hydroxylated (101) face of α-cristobalite SiO$_2$ with 4.9 OH nm⁻² present as single silanols, band of the Si-O stretch of OH bonded to Ir and Si (one mode per cell) at the reacting site after the step O-H* + Ir(EtCp)(cod) → O-Ir(cod)* + EtCpH (cod = 1,5-cyclooctadiene), supercell cross-section 1.6 nm² | DFT-PBEsol (remark: such values missed their lab check in r2SCAN+rVV10; another conformer than in r2SCAN+rVV10; the product may have lower forms) | vibrational frequency in the harmonic approximation: 829 cm⁻¹
Ru(0001), with a quarter layer of O in hcp hollows (2×2), band of the bend of CH bonded to two C and Ru (mixed with the C-C stretch of CH bonded to two C and Ru; the 4th highest in wavenumber of 7 such; 6 modes per cell) at the reacting site after the step RuCp2 → Ru(C5H5)* + C5H5*, 1.0 nm² cell | r2SCAN+rVV10 (remark: such values missed their lab check in r2SCAN+rVV10; the product may have lower forms) | ω$_{harm}$ (intensity-weighted mean): 1037 cm⁻¹